protonolysis reaction RuOF4(g) + HCl(g) → RuOClF3(g) + HF(g) / ωB97X-D3(BJ) / distance between the Ru and F atoms of the reacting bond in the first reactant: 1.83 Å / Mayer bond order in reactant 1 of the Ru–F bond involved in the reaction: 0.83 / Hirshfeld charge of Ru in the first reactant: 1.00 e / reacting H-Cl bond distance in reactant 2: 1.28 Å / Mayer bond order of the second reactant's reacting hydrogen–chlorine bond: 0.99
rutile TiO2 supercell (8 formula units) containing 1 oxygen vacancy and 2 Dy substituting for Ti, most stable configuration found, fully relaxed cell, orthorhombic Imm2, parent rutile axes with a ≤ b / PBEsol on r²SCAN+rVV10 geometries (remark: this method missed its lab check) / ion-clamped dielectric constant in the a direction: 5.36 / ion-clamped dielectric constant along b: 5.36 / optical permittivity ε∞ along c: 5.93
Ir(hfac)(CO)2* dissociation to Ir(CO)2* + hfac* on the (111) facet of iridium, hfac: hexafluoroacetylacetonate / harmonic transition-state theory on rev-vdW-DF2 (remark: this method missed its lab check on barriers; DFT didn't follow the whole path) / log₁₀ of the forward rate constant kf (s⁻¹) at 200 °C: 4.2 / log₁₀ of the forward rate constant kf (s⁻¹) at 300 °C: 5.8 / log₁₀ of the forward rate constant kf (s⁻¹) at 400 °C: 6.9 / 300 °C reverse rate constant per site at unit coverages, log10(k/s⁻¹): 6.0 / log10 of the reaction probability per gas-surface collision at 300 °C: 0.0
gaseous MnCl(CO)2⁺, sextet, cation of: dicarbonylchloromanganese / ωB97X-D3(BJ) / R_Mn–Cl: 2.135 Å / Mn–C distance (center to ligand): 2.281 Å / θ_C-Mn-C: 115 ° / θ_C-Mn-Cl: 123 °
gaseous ClNO2, name: nitryl chloride / ωB97X-D3(BJ) / harmonic wavenumber of normal mode 1 of 6 in order of increasing frequency: 432 cm^-1 / harmonic wavenumber of normal mode 2 of 6 in order of increasing frequency: 440 cm^-1 / harmonic wavenumber of normal mode 3 of 6 in order of increasing frequency: 705 cm^-1 / harmonic wavenumber of normal mode 4 of 6 in order of increasing frequency: 834 cm^-1 / harmonic wavenumber of normal mode 5 of 6 in order of increasing frequency: 1385 cm^-1 / harmonic wavenumber of normal mode 6 of 6 in order of increasing frequency: 1799 cm^-1
2H-AlN, C at an interstitial site (C_i), charge +1, spin 1/2, about Cs symmetry, nucleus: Al with 4 N at 1.86 to 1.90 Å, 4.46 Å from the atom with the most spin, mean of 2 alike / HSE06 (remark: the sign means little, as η is near 1) / ²⁷Al CQ: -2.52 MHz / EFG asymmetry parameter η: 0.95
SCl → S + Cl (gas phase) / r²SCAN-D4//ωB97X-D3(BJ) (remark: not checked against measurements) / BDE at 0 K: 3.08 eV
near-interface V_Si in a SiO2/Si0.75Ge0.25(001) stack (Si0.75Ge0.25 strained to Si), 4.8 Å into Si0.75Ge0.25 from interface 2, local environment 1 Ge + 3 Si / HISS (remark: one site in one model; a nearby site is lower; a lower state of another sort isn't counted; includes a wider rearrangement of the stack; the same calculation in HSE06 missed its lab check) / disproportionation energy U_eff for 2 D^q → D^(q+1) + D^(q−1), q = -1: 0.60 eV
AlEt3 adsorbed on bare InP(110), intact molecule, surface coverage 0.68 nm^-2 / RPBE-D3//r²SCAN+rVV10 (remark: the same calculation in r2SCAN+rVV10 missed its lab check; counts from the monomer, though the vapour can be largely dimers) / binding energy to the surface (negative if bound): -1.42 eV
a-GaZnO (Ga:Zn = 1:5), Zn atom (neighbours O at 1.97, 1.98, 2.01 and 2.02 Å; nearest metal Zn at 3.03 Å; 2.3 Å from the defect) at an O vacancy holding two H (charge +1; as two H on metals; the missing O was bonded to 2 Ga and 1 Zn; nearest metals Ga at 1.7 Å, Zn at 1.8 Å, Ga at 2.9 Å, Zn at 3.5 Å and Zn at 3.5 Å) / HSE06 on r²SCAN geometries (remark: a learned potential made the glass; the isotropic part lacks core polarization; this form is never the stable one in HSE06) / ⁶⁷Zn Fermi contact coupling constant: -15.8 MHz / smallest-magnitude principal value of the ⁶⁷Zn hyperfine tensor: -13.8 MHz / principal ⁶⁷Zn HFCC (middle in magnitude): -16.4 MHz / zinc-67 principal hyperfine parameter A of largest magnitude: -17.2 MHz
initially bare Cu(111), after adsorbing 18.2 F per nm², 0.66 nm² cell / r²SCAN+rVV10 (remark: a rebuilt layer, which a real surface needn't reach) / broken back-bond count per simulation cell: 24
wurtzite GaN in P63mc, Si on Ga's site / r²SCAN with HSE06 band edges + a hydrogenic model with r²SCAN's band mass (remark: the host's gap may be too narrow; this method missed its lab check) / (+/0) level relative to the valence band maximum: 3.19 eV / (+/0) level's depth below the conduction band minimum: 0.03 eV; vs observed: GaN (P63mc): defect level below the conduction band 17 meV (for Si, donor, activation energy, approximate); GaN (wurtzite, P63mc): defect level below the conduction band 29 meV (for Si, donor, infrared spectroscopy)
baddeleyite-type HfO2, vacant O lattice site, O site, CN = 4, q = +2, N_def = 1e20 cm^-3, no phonon-carrier scattering, directional avg. / PBEsol (partly with r²SCAN force constants) + T-matrix and Boltzmann transport (remark: the same calculation in r2SCAN missed its lab check on dopants that give free carriers; the defect's scattering is probably a little low; the host's anharmonic force constants fit less well than usual; a lower structure may have been missed; this charge state may not be the stable one) / phonon thermal conductivity at 200 K: 15.1 W/m-K / phonon thermal conductivity at 400 K: 8.00 W/m-K / phonon thermal conductivity at 600 K: 5.65 W/m-K
InGaZnO4 (amorphous, quench rate = 270 K/ps), In atom (bonded to 5 O; 3.35 Å from the defect) (the higher in coupling of 2 such) at an O vacancy holding one H (charge +1; as H on metal; the missing O was bonded to 1 In and 3 Zn; nearest metals Zn at 1.9 Å, Zn at 2.3 Å, In at 2.6 Å, Zn at 2.9 Å and Ga at 3.2 Å) / LAK on r²SCAN geometries (remark: such values missed their lab check, which had only other elements; a learned potential made the glass; includes a lasting rearrangement of the glass) / ¹¹⁵In quadrupolar coupling constant C_Q: 291 MHz
gaseous V(OMe)3⁻, anion of: trimethoxovanadium / ωB97M-V//ωB97X-D3(BJ) / spin degeneracy of the electronic ground state: 4
CoSi in P2_13, F at a vacancy trap on the Si sublattice, F coordination: 6 Co + 3 Si / r2SCAN / energy quantum of the softest of the three localised fluorine vibrations with the host held fixed: 22 meV / second-lowest of the three local vibrational mode energies of F (host atoms fixed): 22 meV / energy of the highest of the three local vibrational modes of F in a frozen host lattice: 31 meV
cyclo[CH2CH2CH2CH2CH2CH2CH2CH2]* → cyclo[CH2CH2CH2CH2CH2CH2CH2CH]* + H* on Si-terminated PtSi(011) (b < a < c) / RPBE//rev-vdW-DF2 / transition-state level on the energy profile, with the gas-phase reactant as zero: 1.78 eV
transition state of the gas-phase reaction Hf(CH3)2Cp2 + SiF(OH)(OSiH3)2 → Hf(OSiF(OSiH3)2)(CH3)2Cp + CpH, singlet path; second reactant: a molecular model of a silanol beside a fluoride; surface modeled: silica / ωB97X-D3(BJ) / H-C distance (forming bond): 1.40 Å / H–C Mayer bond order (forming bond): 0.49
polar Pca2₁ phase of HfO2 with 6.25 cat.% Si, Hf30Si2O64 SQS (one configuration), (111) film, in-plane strain 0% biaxial, single domain, long axis labelled 1, polarization axis labelled 3 with its sense taken from the fluorite parent / r²SCAN+rVV10 / clamped-ion piezoelectric constant e33: 0.52 C/m2 / internal-strain part of the piezoelectric stress constant e33: -2.54 C/m2 / frozen-ion elastic constant C33: 468 GPa
isolated system of one neutral bromine atom and one neutral tungsten atom, lowest-energy spin-unrestricted solution found / scalar-relativistic r²SCAN / difference between the numbers of majority- and minority-spin electrons at 0.8 Å: 1 / difference between the numbers of majority- and minority-spin electrons at 0.9 Å: 1 / difference between the numbers of majority- and minority-spin electrons at 1 Å: 1 / difference between the numbers of majority- and minority-spin electrons at 1.1 Å: 1 / difference between the numbers of majority- and minority-spin electrons at 1.2 Å: 1 / difference between the numbers of majority- and minority-spin electrons at 1.3 Å: 1
W2N in I4_1/amd, randomly located nitrogen vacancy defects (V_N), defect-to-lattice-site ratio 6.2:100, corresponding to 19% of the nitrogen positions / PBEsol / minimum interatomic distance r_min for N-N pairs: 2.76 Å / closest N···W contact: 2.06 Å / minimum interatomic distance r_min for W-W pairs: 2.63 Å
an extra La atom in amorphous SiO2 with one OH group to six Si, charge 0, mean over cells' lowest sites / r2SCAN (remark: this method missed its lab check; the glass is a bond-switching model) / minimum interatomic distance to La: 2.21 Å
TiO2 (anatase, 8 f.u. cell, 1 S in place of O), stress-free, space group P1, the ideal anatase cell's axes a ≤ b / r²SCAN+rVV10 (remark: not checked against measurements; functionals give different space groups; includes local shifts around the defects) / average Ti polar off-centering along a: 0.074 Å / mean Ti polar displacement ⟨ub⟩: 0.018 Å / avg. Ti polar shift ∥ c: 0.001 Å
vanadium on Zr's site in free-standing monolayer 1T-ZrSe2 / r²SCAN+rVV10 (remark: a shallow level, mostly set by the cell's size; depends on the cell's size; such values missed their lab check) / (0/-) level relative to the valence band maximum: 0.20 eV / (0/-) level's depth below the conduction band minimum: 0.64 eV / position of the 0/-1 defect transition level relative to E_vac: -5.79 eV